Computed values

LiAcPb2Se4 in No. 139 by HSE06 → theoretical energy gap 1.20 eV
CsZnAs in No. 187, constrained to the CsZnP lattice by PBEsol → theoretical energy gap 0.51 eV
TiTe2S in P21/m by r2SCAN+SOC → theoretical energy gap 0.00 eV
ZnB2O4 in No. 66 by B3LYP → theoretical energy gap 5.39 eV
SrTaP2O8 in C2/m, +2% biaxial strain in the (001) plane, other dimensions held by WC → theoretical energy gap 0.00 eV
Nb3TiC4 in No. 65 by LDA (VWN) → theoretical energy gap 0.00 eV
ScAsSe3 in P21/m by HSE06 → theoretical energy gap 1.18 eV
Sr3InO in Pm-3m, on the lattice of Ba3InO by HSE12s+SOC → theoretical energy gap 0.00 eV
CaAgSeCl in No. 166, +1.5% biaxial strain parallel to (0001) by revPBE0 → theoretical energy gap 3.37 eV
InGa4AlSb6 in No. 156 by HSEsol → theoretical energy gap 0.39 eV
RbKCd2As2 in P-3m1, on the lattice of RbKCd2P2 by BEEF-vdW → theoretical energy gap 0.00 eV
4H-Ag in No. 194, -1% biaxial strain parallel to (0001) by HSE06 → theoretical energy gap 0.00 eV; vs experiment: unstrained Ag (phase not stated): band gap 0 eV (a metal, no gap)
YNiB2 in No. 38, under 2 GPa pressure by rev-vdW-DF2 → theoretical energy gap 0.00 eV
Ca2PdN2 in No. 139 by HSE06 → theoretical energy gap 0.00 eV
YNbO4 in No. 65 by r2SCAN0 → theoretical energy gap 4.95 eV; vs experiment: YNbO4 (C2/c): optical gap 4.3 eV (luminescence excitation spectrum)
Ti3Bi in No. 223 by r²SCAN → theoretical energy gap 0.00 eV; vs experiment: Ti3Bi (phase not stated): band gap 0 eV (a metal, no gap)
zinc-blende BP in No. 216, -1.2% biaxial strain parallel to (111) by DD-RSH-CAM → theoretical energy gap 1.87 eV; vs experiment: unstrained BP (adamantine, F-43m): band gap 2.0 eV (300 K)
Sr2PbSe3 in No. 164 by HSE12s → theoretical energy gap 2.38 eV
FrAuSe in No. 63, constrained to the FrAuS lattice by HSE06 → theoretical energy gap 2.18 eV
TiNi2 in No. 227 by LDA → theoretical energy gap 0.00 eV
MgCu2GeTe2Se2 in Fmm2 by HISS → theoretical energy gap 1.33 eV
CClN in No. 59, under 1.5 GPa pressure by HISS → theoretical energy gap 7.68 eV
GaAlB2N4 in No. 8 by r²SCAN → theoretical energy gap 4.47 eV
YRuIn5 in No. 123 by LDA+SOC → theoretical energy gap 0.00 eV
W3Fe in No. 166 by HSE06 → theoretical energy gap 0.00 eV
Lu3GeS2 in No. 164 by SG4 → theoretical energy gap 0.00 eV
stannite Cu2ZnGeS4 in No. 121, +2.4% [001] uniaxial strain by HSE06 → theoretical energy gap 1.70 eV; vs experiment: unstrained Cu2ZnGeS4 (stannite, I-42m): band gap 2.25 eV (300 K, direct)
Mg2BeHg3Te6 in No. 156 by LDA → theoretical energy gap 0.00 eV
CaMg5As4 in No. 164 by r2SCAN+rVV10 → theoretical energy gap 1.46 eV
HfV3P2 in No. 107, +0.75% biaxial strain parallel to (110) by HISS → theoretical energy gap 0.00 eV
Ga2AlPTe3 in Cm by PBEsol0 → theoretical energy gap 1.40 eV
Mg2Zn2SeTe3 in No. 115, +1.5% shear deformation between [100] and [001] by HSE06 → theoretical energy gap 2.51 eV